Simulation summary

low quartz (silicon(IV) oxide), C<sub>Si</sub>–Ge<sub>Si</sub> pair, charge -1, spin 1/2, about C1 symmetry, nucleus: O with 1 Si at 1.60 Å and 1 Ge at 1.90 Å, 1.9 Å from the atom with the most spin | DD-PBE0 on HSE06 geometries (remark: this charge is never the stable one) | isotropic ¹⁷O hyperfine coupling a -122 MHz | axial ¹⁷O hyperfine coupling b (A∥ = a + 2b) -30.7 MHz | net spin on the atom (in its Voronoi cell) 0.181 electrons